Computed values

wurtzite AlN with Sc on 50% of the cation sites, with the dopants filling whole columns along c, stress-free, Al24Sc24N48 cell; HSE06; longitudinal sound speed along c at open circuit 8.03 km/s